Simulation summary

With DFT-PBEsol, we obtain for a film, in (110) orientation, of Co4Cu (about 12 Å thick ({210} on the underlying cubic axes)) a calculated bandgap energy of 0.0 eV.
With DFT (r2SCAN), we obtain for P substituting for O in magnetite (Fe3O4) (space group Fd-3m) (3.12% P) a DOS within ~0.4 eV of EF of 0.469 states/eV per atom, a spin polarization around the Fermi energy of -97.98 %, a total spin moment per cell of 107 Bohr magnetons and a maximum spin magnetic moment on a single atom of 3.978 Bohr magnetons.
Calculations on a (010) slab of SeTe2Zn3 (space group Cc) (18.8 Å film) with hybrid DFT (HSE06) yield a calculated bandgap energy of 2.3 eV.
Calculations on Sc at the vanadium position in MgO3V (space group Cmcm) (1 in 8) with DFT (r2SCAN) yield a unit-cell parameter a of 5.264 angstrom, a length of lattice vector b of 10.16 angstrom, a c of 5.240 angstrom, a mean dopant–nearest-neighbour distance of 1.802 angstrom and a volume change per atom of 1.048 %.
Calculations on a (100) slab of InLaO (space group P4/nmm) (6.1 Å film) with DFT-PBEsol yield a surface formation energy of 0.8 J/m^2.
With PET-OMat-S (machine-learned potential), we obtain for a neutral Ni-site vacancy (next to 3 P) in AsLa2Ni2P (space group P-6m2) (24-atom cell, from the pure elements) an E_form of 0.8 eV.
Calculations on a neutral Sb-on-Te antisite (6-fold site) in a sheet of Bi2Sb2Se3Te3 (20-atom cell) with LAK yield an electron affinity χ of 4.9 eV.
With hybrid DFT (HSE06), we obtain for a (0001) slab of C3CoN3Sr3 (space group P63/m) (8.0 Å film) a surface formation energy of 0.6 J/m^2.
With hybrid DFT (HSE06), we obtain for NaCl-type hafnium monoboride a DOS within ~0.4 eV of EF of 0.454 states/eV per atom.
Calculations on a (110) slab of cubic barium calcium tungstate (8.9 Å film) with HISS+SOC yield an ionisation energy of 6.8 eV.
Calculations on BiHf6Pt (space group Pm-3) with rev-vdW-DF2 yield a DOS within ~0.4 eV of EF of 0.897 states/eV per atom.
With hybrid DFT (HSE06), we obtain for MgSSe7Zn7 (space group Cm) a calculated largest eigenvalue gap in the neighborhood of the Fermi level of 2.708 eV and a calculated energy of the lowest unoccupied state relative to the highest occupied state of 2.708 eV.